{"compound": "Si adlayer on the Co(0001) surface", "system": "surface cell area 0.85 nm²", "method": "r²SCAN+rVV10//rev-vdW-DF2", "remark": "not checked against measurements", "E_f per adsorbate at 1.2 nm⁻² (average, referenced to SiH4(g) and H2(g)) [eV]": -0.19}
{"compound": "an adlayer of CHC on Rh(211)", "system": "1.07 nm² cell", "method": "RPBE//rev-vdW-DF2", "E_f per adsorbate at 7.5 nm⁻² (average, referenced to CH4(g) and H2(g)) [eV]": 3.13}
{"compound": "CH3CH(CH2)CH3 overlayer on θ-CuAl2(001) with Al termination", "system": "surface cell area 1.46 nm²", "method": "RPBE//rev-vdW-DF2", "remark": "not checked against measurements", "E_f per adsorbate at 0.7 nm⁻² (average, referenced to CH4(g) and H2(g)) [eV]": 3.00, "E_f per adsorbate at 1.4 nm⁻² (average, referenced to CH4(g) and H2(g)) [eV]": 3.02, "E_f per adsorbate at 2.7 nm⁻² (average, referenced to CH4(g) and H2(g)) [eV]": 3.04}
{"compound": "iodine adatom layer on the silicon-terminated (112) surface of the tetragonal polymorph of MoSi2", "system": "surface cell area 1.24 nm²", "method": "r²SCAN+rVV10//rev-vdW-DF2", "remark": "not checked against measurements; the surface itself rearranges", "adlayer formation energy per adsorbate at 5.6/nm², with gas-phase I2 as the reference state [eV]": -1.46, "adlayer formation energy per adsorbate at 6.5/nm², with gas-phase I2 as the reference state [eV]": -1.37, "adlayer formation energy per adsorbate at 7.3/nm², with gas-phase I2 as the reference state [eV]": -1.31, "adlayer formation energy per adsorbate at 8.1/nm², with gas-phase I2 as the reference state [eV]": -1.19, "adlayer formation energy per adsorbate at 8.9/nm², with gas-phase I2 as the reference state [eV]": -0.98, "adlayer formation energy per adsorbate at 9.7/nm², with gas-phase I2 as the reference state [eV]": -0.82}
{"compound": "an adlayer of atomic Mo on Mo/N-terminated β-Mo2N(001)", "system": "1.08 nm² cell", "method": "optB88-vdW//rev-vdW-DF2", "remark": "not checked against measurements; the surface itself rearranges; at best metastable in rev-vdW-DF2; lies above a mixture of thinner and denser layers in rev-vdW-DF2", "average formation energy per adsorbate with respect to solid Mo, 9.3 adsorbates/nm² [eV]": 0.93}
{"compound": "an adlayer of atomic F on Si-terminated tetragonal WSi2(112)", "system": "1.24 nm² cell", "method": "optB88-vdW//rev-vdW-DF2", "remark": "not checked against measurements", "adlayer formation energy per adsorbate at 0.8/nm², with gas-phase F2 as the reference state [eV]": -4.52, "adlayer formation energy per adsorbate at 2.4/nm², with gas-phase F2 as the reference state [eV]": -4.48, "adlayer formation energy per adsorbate at 4.8/nm², with gas-phase F2 as the reference state [eV]": -4.42}
{"compound": "adlayer of NiCp on Ni/Si-terminated NiSi(111)", "system": "surface cell area 1.16 nm²", "method": "RPBE//rev-vdW-DF2", "remark": "not checked against measurements", "mean formation energy per adsorbate at 0.9 per nm², against Ni(s), CH4(g) and H2(g) [eV]": 5.36, "mean formation energy per adsorbate at 1.7 per nm², against Ni(s), CH4(g) and H2(g) [eV]": 5.45, "mean formation energy per adsorbate at 2.6 per nm², against Ni(s), CH4(g) and H2(g) [eV]": 5.54, "mean formation energy per adsorbate at 3.5 per nm², against Ni(s), CH4(g) and H2(g) [eV]": 6.06, "mean formation energy per adsorbate at 4.3 per nm², against Ni(s), CH4(g) and H2(g) [eV]": 6.61}
{"compound": "an adlayer of SiH on Ir(111)", "system": "1.03 nm² cell", "method": "rev-vdW-DF2", "remark": "lies above a mixture of thinner and denser layers in rev-vdW-DF2", "E_f per adsorbate at 11.6 nm⁻² (average, referenced to SiH4(g) and H2(g)) [eV]": -1.41, "E_f per adsorbate at 13.6 nm⁻² (average, referenced to SiH4(g) and H2(g)) [eV]": -1.08}
{"compound": "CN* on Mo(321)", "system": "surface cell area 1.11 nm²", "method": "r²SCAN+rVV10//rev-vdW-DF2", "average formation energy per adsorbate at a coverage of 9.9 nm⁻², relative to gas-phase CH4, NH3 and H2 [eV]": 1.25, "average formation energy per adsorbate at a coverage of 10.8 nm⁻², relative to gas-phase CH4, NH3 and H2 [eV]": 1.40}
{"compound": "Ta-covered TaSi2(10-12) surface with Si termination (atomic Ta adlayer)", "system": "surface cell area 1.53 nm²", "method": "r²SCAN+rVV10//rev-vdW-DF2", "remark": "not checked against measurements; the surface itself rearranges; lies above a mixture of thinner and denser layers in rev-vdW-DF2; may be far too high, as forms that rebuild the surface were set aside", "average formation energy per adsorbate with respect to solid Ta, 5.9 adsorbates/nm² [eV]": 0.39, "average formation energy per adsorbate with respect to solid Ta, 9.8 adsorbates/nm² [eV]": 0.59, "average formation energy per adsorbate with respect to solid Ta, 15.7 adsorbates/nm² [eV]": 0.38}
{"compound": "an adlayer of CH3O on Al-terminated RuAl(100)", "system": "1.07 nm² cell", "method": "optB88-vdW//rev-vdW-DF2", "remark": "not checked against measurements", "average formation energy per adsorbate at a coverage of 0.9 nm⁻², relative to gas-phase CH4, H2O and H2 [eV]": -0.49, "average formation energy per adsorbate at a coverage of 2.8 nm⁻², relative to gas-phase CH4, H2O and H2 [eV]": -0.52, "average formation energy per adsorbate at a coverage of 5.6 nm⁻², relative to gas-phase CH4, H2O and H2 [eV]": -0.50, "average formation energy per adsorbate at a coverage of 7.4 nm⁻², relative to gas-phase CH4, H2O and H2 [eV]": -0.45, "average formation energy per adsorbate at a coverage of 8.4 nm⁻², relative to gas-phase CH4, H2O and H2 [eV]": -0.40, "average formation energy per adsorbate at a coverage of 11.2 nm⁻², relative to gas-phase CH4, H2O and H2 [eV]": -0.01}
{"compound": "an adlayer of (CH3)3CN on W(110)", "system": "1.14 nm² cell", "method": "r²SCAN+rVV10//rev-vdW-DF2", "remark": "not checked against measurements; the surface itself rearranges; a forced packing, past saturation", "average formation energy per adsorbate at a coverage of 4.4 nm⁻², relative to gas-phase CH4, NH3 and H2 [eV]": 1.93}
{"compound": "F-covered CoSi2(111) surface with Si termination (atomic F adlayer)", "system": "surface cell area 1.12 nm²", "method": "optB88-vdW//rev-vdW-DF2", "remark": "not checked against measurements; lies above a mixture of thinner and denser layers in rev-vdW-DF2", "adlayer formation energy per adsorbate at 3.6/nm², with gas-phase F2 as the reference state [eV]": -3.91, "adlayer formation energy per adsorbate at 5.4/nm², with gas-phase F2 as the reference state [eV]": -3.95}
{"compound": "adsorbed atomic silicon on Si-terminated NbSi2(10-12)", "system": "surface cell area 1.53 nm²", "method": "r²SCAN+rVV10//rev-vdW-DF2", "remark": "not checked against measurements; at best metastable in rev-vdW-DF2", "E_f per adsorbate at 15.6 nm⁻² (average, referenced to SiH4(g) and H2(g)) [eV]": -0.04}
{"compound": "N adlayer on the Ni(111) surface", "system": "surface cell area 0.85 nm²", "method": "RPBE//rev-vdW-DF2", "remark": "not checked against measurements; at best metastable in rev-vdW-DF2; lies above a mixture of thinner and denser layers in rev-vdW-DF2; may be far too high, as forms that rebuild the surface were set aside", "adlayer formation energy per adsorbate at 13.0/nm², with gas-phase N2 as the reference state [eV]": 0.92}
{"compound": "adlayer of Cp on Ru/Si-terminated CsCl-type RuSi(110)", "system": "surface cell area 0.97 nm²", "method": "optB88-vdW//rev-vdW-DF2", "remark": "not checked against measurements", "E_f per adsorbate at 1.0 nm⁻² (average, referenced to CH4(g) and H2(g)) [eV]": 5.18, "E_f per adsorbate at 2.1 nm⁻² (average, referenced to CH4(g) and H2(g)) [eV]": 5.14, "E_f per adsorbate at 3.1 nm⁻² (average, referenced to CH4(g) and H2(g)) [eV]": 5.36, "E_f per adsorbate at 4.1 nm⁻² (average, referenced to CH4(g) and H2(g)) [eV]": 5.47}
{"compound": "OH adlayer on Si-terminated Mo5Si3(110)", "system": "surface cell area 1.01 nm²", "method": "RPBE//rev-vdW-DF2", "remark": "not checked against measurements", "E_f per adsorbate at 1.0 nm⁻² (average, referenced to H2O(g) and H2(g)) [eV]": -0.59, "E_f per adsorbate at 4.0 nm⁻² (average, referenced to H2O(g) and H2(g)) [eV]": -0.57, "E_f per adsorbate at 6.0 nm⁻² (average, referenced to H2O(g) and H2(g)) [eV]": -0.55, "E_f per adsorbate at 8.0 nm⁻² (average, referenced to H2O(g) and H2(g)) [eV]": -0.53, "E_f per adsorbate at 9.9 nm⁻² (average, referenced to H2O(g) and H2(g)) [eV]": -0.51, "E_f per adsorbate at 11.9 nm⁻² (average, referenced to H2O(g) and H2(g)) [eV]": -0.44}
{"compound": "an adlayer of atomic Si on Ru(10-15)", "system": "1.35 nm² cell", "method": "rev-vdW-DF2", "E_f per adsorbate at 14.8 nm⁻² (average, referenced to SiH4(g) and H2(g)) [eV]": -1.26}
{"compound": "an adlayer of IrCp on Al/Ir-terminated IrAl(110)", "system": "1.79 nm² cell", "method": "rev-vdW-DF2", "remark": "not checked against measurements", "mean formation energy per adsorbate at 3.9 per nm², against Ir(s), CH4(g) and H2(g) [eV]": 5.69, "mean formation energy per adsorbate at 4.5 per nm², against Ir(s), CH4(g) and H2(g) [eV]": 5.99, "mean formation energy per adsorbate at 5.0 per nm², against Ir(s), CH4(g) and H2(g) [eV]": 6.30, "mean formation energy per adsorbate at 5.6 per nm², against Ir(s), CH4(g) and H2(g) [eV]": 6.53}
{"compound": "CH3C adsorbed on Al/Sc-terminated Al3Sc(111)", "system": "surface cell area 1.16 nm²", "method": "rev-vdW-DF2", "remark": "not checked against measurements; the surface itself rearranges", "E_f per adsorbate at 5.2 nm⁻² (average, referenced to CH4(g) and H2(g)) [eV]": 1.93, "E_f per adsorbate at 6.0 nm⁻² (average, referenced to CH4(g) and H2(g)) [eV]": 1.93, "E_f per adsorbate at 8.6 nm⁻² (average, referenced to CH4(g) and H2(g)) [eV]": 2.16, "E_f per adsorbate at 9.5 nm⁻² (average, referenced to CH4(g) and H2(g)) [eV]": 2.21}
{"compound": "layer of adsorbed cyclopentadienyl (Cp) on the Al-terminated (110) surface of Al3Ti", "system": "surface cell area 1.4 nm²", "method": "r²SCAN+rVV10//rev-vdW-DF2", "remark": "not checked against measurements; the surface itself rearranges", "E_f per adsorbate at 5.7 nm⁻² (average, referenced to CH4(g) and H2(g)) [eV]": 6.91}
{"compound": "an adlayer of CHC on Sc/Si-terminated ScSi(010) (axes c < a < b)", "system": "1.16 nm² cell", "method": "optB88-vdW//rev-vdW-DF2", "remark": "not checked against measurements", "E_f per adsorbate at 0.9 nm⁻² (average, referenced to CH4(g) and H2(g)) [eV]": 2.87, "E_f per adsorbate at 1.7 nm⁻² (average, referenced to CH4(g) and H2(g)) [eV]": 2.82, "E_f per adsorbate at 2.6 nm⁻² (average, referenced to CH4(g) and H2(g)) [eV]": 2.96, "E_f per adsorbate at 4.3 nm⁻² (average, referenced to CH4(g) and H2(g)) [eV]": 3.09, "E_f per adsorbate at 5.2 nm⁻² (average, referenced to CH4(g) and H2(g)) [eV]": 3.14, "E_f per adsorbate at 6.0 nm⁻² (average, referenced to CH4(g) and H2(g)) [eV]": 3.18}
{"compound": "N-covered Al3Ta(110) surface with Al termination (atomic N adlayer)", "system": "surface cell area 1.4 nm²", "method": "optB88-vdW//rev-vdW-DF2", "remark": "not checked against measurements; the surface itself rearranges; lies above a mixture of thinner and denser layers in rev-vdW-DF2", "adlayer formation energy per adsorbate at 4.3/nm², with gas-phase N2 as the reference state [eV]": -1.04, "adlayer formation energy per adsorbate at 6.5/nm², with gas-phase N2 as the reference state [eV]": -1.01}
{"compound": "an adlayer of atomic C on Si-terminated TiSi(210) (axes b < c < a)", "system": "0.97 nm² cell", "method": "r²SCAN+rVV10//rev-vdW-DF2", "remark": "not checked against measurements; the surface itself rearranges", "E_f per adsorbate at 4.1 nm⁻² (average, referenced to CH4(g) and H2(g)) [eV]": 2.23, "E_f per adsorbate at 6.2 nm⁻² (average, referenced to CH4(g) and H2(g)) [eV]": 2.21, "E_f per adsorbate at 8.2 nm⁻² (average, referenced to CH4(g) and H2(g)) [eV]": 2.22}